Calculated properties

RPBE//r2SCAN+rVV10 predicts that the etch reaction Ni(s) + 2 HCl(g) + N2H4(g) → NiCl2(N2H4)(g) + H2(g) of bulk-phase Ni (Fm-3m) (remark: only r2SCAN+rVV10 has a lab check's verdict) has an energy of the overall reaction per atom removed of 0.04 eV. HSE06-D3(BJ)//r2SCAN+rVV10 gives the reaction Sc* + 3 F* + 3 Hacnac(g) → Sc vacancy + Sc(acnac)3(g) + 3 HF(g) (acnac = 4-iminopent-2-en-2-olate) at a top Sc atom (originally bonded to 5 F) on ScF3(100) (5-fold-coordinated site) (cell area 1.62 nm²) (remark: r2SCAN+rVV10 missed its lab check on which materials etch; includes a rearrangement of the surface; the vacancy's form may be peculiar to r2SCAN+rVV10) an energy of the overall reaction per atom removed of 5.40 eV. HSE06-D3(BJ)//r2SCAN+rVV10 predicts that the reaction Hf* + 4 F* + 2 NH3(g) → Hf vacancy + HfF2(NH2)2(g) + 2 HF(g) at a top Hf atom (originally bonded to 6 F; already out on the surface, 6.3 Å from its lattice site) on surface-fluorinated monoclinic HfO2(-111) (F coverage: 18.3 atoms/nm²) (restructured surface, 1.31 nm² supercell) (remark: r2SCAN+rVV10 missed its lab check on which materials etch; the surface has many rebuilt forms, and lower ones may exist; the surface is metastable, as it has a lower form) has an energy of the overall reaction per atom removed of 4.72 eV. rev-vdW-DF2//r2SCAN+rVV10 predicts that the reaction Fe* + 2 Cl* + CH4(g) → Fe vacancy + FeCl(CH3)(g) + HCl(g) at a top Fe atom (originally bonded to 5 Cl) on FeCl2(10-14) (1.50 nm² cell) (remark: r2SCAN+rVV10 missed its lab check on which materials etch; includes a rearrangement of the surface; its electronic state is in doubt; the vacancy's form may be peculiar to r2SCAN+rVV10) has an energy of the overall reaction per atom removed of 3.47 eV. HSE06-D3(BJ)//r2SCAN+rVV10 gives the reaction Al* + 3 F* + 2 CH3COOH(g) → Al vacancy + AlF(CH3COO)2(g) + 2 HF(g) at a top Al atom (originally bonded to 3 F and 3 O) on fluorinated α-Al2O3(0001) with 10.2 F/nm² (restructured surface, 1.37 nm² supercell) (remark: r2SCAN+rVV10 missed its lab check on which materials etch; the surface has many rebuilt forms, and lower ones may exist) an energy of the overall reaction per atom removed of 4.12 eV. HSE06-D3(BJ)//r2SCAN+rVV10 gives the reaction Sr* + 2 F* + 2 HCOOH(g) → Sr vacancy + Sr(HCOO)2(g) + 2 HF(g) at a top Sr atom (originally bonded to 7 F) on SrF2 (111) (cell area 1.29 nm²) (remark: r2SCAN+rVV10 missed its lab check on which materials etch) an energy of the overall reaction per atom removed of 5.81 eV. ωB97M-V//r2SCAN+rVV10 predicts that the reaction Sn* + 4 F* + 4 NH3(g) → Sn vacancy + Sn(NH2)4(g) + 4 HF(g) at a top Sn atom (originally bonded to 6 F) on SnF4 (001) (cell area 1.65 nm²) (remark: r2SCAN+rVV10 missed its lab check on which materials etch) has an energy of the overall reaction per atom removed of 6.33 eV. rev-vdW-DF2//r2SCAN+rVV10 gives the reaction Li* + F* + Hdmae(g) → Li vacancy + Li(dmae)(g) + HF(g) (dmae = 2-dimethylaminoethoxide) at a top Li atom (originally bonded to 5 F) on LiF (100) (cell area 1.18 nm²) (remark: r2SCAN+rVV10 missed its lab check on which materials etch) an energy of the overall reaction per atom removed of 4.16 eV. RPBE//r2SCAN+rVV10 gives the etch reaction PbF2(s) + 2 HCl(g) → PbCl2(g) + 2 HF(g) of solid PbF2 (Fm-3m) (remark: only r2SCAN+rVV10 has a lab check's verdict) an energy of the overall reaction per atom removed of 0.65 eV. rev-vdW-DF2//r2SCAN+rVV10 gives the reaction Zn* + 2 F* + PMe3(g) → ZnF2(PMe3)(g) at the added Zn atom (originally bonded to 5 F) on ZnF2(110) + 1 ZnF2 unit (cell area 1.65 nm²) (remark: not checked against measurements) an energy of the overall reaction per atom removed of 0.85 eV. HSE06-D3(BJ)//r2SCAN+rVV10 gives the reaction Al* + 3 F* + HBr(g) → Al vacancy + AlF2Br(g) + HF(g) at a top Al atom (originally bonded to 6 F) on α-AlF3(01-12) at its sixfold site (1.92 nm² cell) (remark: r2SCAN+rVV10 missed its lab check on which materials etch) an energy of the overall reaction per atom removed of 5.44 eV. rev-vdW-DF2//r2SCAN+rVV10 predicts that the reaction Pd* + 2 Cl* + 2 C2H6(g) → Pd vacancy + Pd(C2H5)2(g) + 2 HCl(g) at a top Pd atom (originally bonded to 4 Cl) on α-PdCl2(110) slab (cell area 1.55 nm²) (remark: r2SCAN+rVV10 missed its lab check on which materials etch) has an energy of the overall reaction per atom removed of 5.81 eV. ωB97M-V//r2SCAN+rVV10 gives the reaction Cd* + 2 F* + HBr(g) → Cd vacancy + CdFBr(g) + HF(g) at a top Cd atom (originally bonded to 7 F) on CdF2 (111) (cell area 1.50 nm²) (remark: r2SCAN+rVV10 missed its lab check on which materials etch) an energy of the overall reaction per atom removed of 3.59 eV. rev-vdW-DF2//r2SCAN+rVV10 predicts that the reaction Ti* + 4 F* + 2 H2(g) → Ti vacancy + TiH2F2(g) + 2 HF(g) at a top Ti atom (originally bonded to 4 O and 2 F) on fluorinated anatase TiO2(101), with 10.3 F per nm² (1.16 nm² cell) (remark: r2SCAN+rVV10 missed its lab check on which materials etch) has an energy of the overall reaction per atom removed of 7.10 eV. ωB97M-V//r2SCAN+rVV10 gives the reaction La* + 3 Cl* + 2 CH3OH(g) → La vacancy + LaCl(OCH3)2(g) + 2 HCl(g) at a top La atom (originally bonded to 8 Cl) on LaCl3(10-10) (1.96 nm² cell) (remark: r2SCAN+rVV10 missed its lab check on which materials etch) an energy of the overall reaction per atom removed of 6.47 eV. rev-vdW-DF2//r2SCAN+rVV10 predicts that the reaction La* + 3 F* + PEt3(g) → La vacancy + LaF3(PEt3)(g) at a top La atom (originally bonded to 9 F) on LaF3 (0001) (cell area 1.33 nm²) (remark: not checked against measurements) has an energy of the overall reaction per atom removed of 4.41 eV. RPBE//r2SCAN+rVV10 gives the reaction Ga* + 3 HCl(g) + 2 PEt3(g) → Ga vacancy holding 3 H + GaCl3(PEt3)2(g) at a top Ga atom (originally bonded to 3 O) on pristine β-Ga2O3(010) (cell area 1.37 nm²) (remark: not checked against measurements; the surface is metastable, as it has a lower form) an energy of the overall reaction per atom removed of -5.00 eV. ωB97M-V//r2SCAN+rVV10 gives the etch reaction ZrF4(s) + 2 CH3CN(g) → ZrF4(CH3CN)2(g) of solid ZrF4 (C2/c) (remark: only r2SCAN+rVV10 has a lab check's verdict) an energy of the overall reaction per atom removed of 1.34 eV. RPBE//r2SCAN+rVV10 gives the reaction Hf* + 4 F* + 4 Ga(NMe2)3(g) → Hf vacancy + Hf(NMe2)4(g) + 4 GaF(NMe2)2(g) at a top Hf atom (originally bonded to 6 F) on amorphous HfOF2 (1.39 nm² cell) (remark: r2SCAN+rVV10 missed its lab check on which materials etch; one site of one small amorphous model) an energy of the overall reaction per atom removed of 2.33 eV. RPBE//r2SCAN+rVV10 gives the reaction Cu* + Cl* + Htfac(g) → Cu vacancy + Cu(tfac)(g) + HCl(g) (tfac = trifluoroacetylacetonate) at a top Cu atom (originally bonded to 3 Cl) on CuCl (110) (cell area 1.60 nm²) (remark: r2SCAN+rVV10 missed its lab check on which materials etch; the whole slab distorted, so it may not be the real surface) an energy of the overall reaction per atom removed of 1.87 eV. rev-vdW-DF2//r2SCAN+rVV10 predicts that the reaction Sc* + 3 Hhfac(g) → Sc vacancy holding 3 H + Sc(hfac)3(g) at a top Sc atom (originally bonded to 5 O) on clean Sc2O3(111) slab with the bixbyite structure (cell area 1.67 nm²) (remark: r2SCAN+rVV10 missed its lab check on which materials etch; the last uptake includes an O atom's return to its site) has an energy of the overall reaction per atom removed of -1.64 eV. RPBE//r2SCAN+rVV10 gives the reaction Sn* + 4 F* + 2 PMe3(g) → Sn vacancy + SnF4(PMe3)2(g) at a top Sn atom (originally bonded to 5 O and 1 F) on fluorinated (110)-oriented rutile SnO2 with a surface fluorine concentration of 9.3 atoms nm⁻² (cell area 1.29 nm²) (remark: not checked against measurements; sensitive to the slab's thickness) an energy of the overall reaction per atom removed of 1.01 eV. HSE06-D3(BJ)//r2SCAN+rVV10 gives the reaction Cu* + Br* + 2 NH3(g) → Cu vacancy + CuBr(NH3)2(g) at a top Cu atom (originally bonded to 3 Br) on CuBr (110) (cell area 1.78 nm²) (remark: not checked against measurements; the whole slab distorted, so it may not be the real surface) an energy of the overall reaction per atom removed of 1.04 eV. rev-vdW-DF2//r2SCAN+rVV10 predicts that the reaction La* + 3 HCl(g) + 2 CO(g) → La vacancy holding 3 H + LaCl3(CO)2(g) at a top La atom (originally bonded to 6 O) on bare hexagonal La2O3(0001) (1.20 nm² cell) (remark: not checked against measurements; the last uptake includes an O atom's return to its site) has an energy of the overall reaction per atom removed of -1.76 eV. HSE06-D3(BJ)//r2SCAN+rVV10 gives the reaction Ga* + 3 F* + HBr(g) → GaF2Br(g) + HF(g) at the added Ga atom (originally bonded to 6 F) on GaF3(01-12) + 1 GaF3 unit (cell area 2.01 nm²) (remark: r2SCAN+rVV10 missed its lab check on which materials etch) an energy of the overall reaction per atom removed of 1.85 eV. ωB97M-V//r2SCAN+rVV10 predicts that the etch reaction CrF3(s) + 2 Hhfac(g) → CrF(hfac)2(g) + 2 HF(g) of bulk CrF3 (R-3c) (remark: only r2SCAN+rVV10 has a lab check's verdict) has an energy of the overall reaction per atom removed of 2.11 eV. ωB97M-V//r2SCAN+rVV10 gives the reaction Y* + 3 HCl(g) + 2 pyridine(g) → Y vacancy holding 3 H + YCl3(py)2(g) (py = pyridine) at a top Y atom (originally bonded to 5 O) on clean Y2O3(111) slab with the bixbyite structure (cell area 1.94 nm²) (remark: not checked against measurements) an energy of the overall reaction per atom removed of -2.98 eV. ωB97M-V//r2SCAN+rVV10 gives the reaction In* + 3 F* + 2 CF3COOH(g) → In vacancy + InF(CF3COO)2(g) + 2 HF(g) at a top In atom (originally bonded to 6 F) on InF3 (01-12) (cell area 1.17 nm²) (remark: r2SCAN+rVV10 missed its lab check on which materials etch) an energy of the overall reaction per atom removed of 3.97 eV.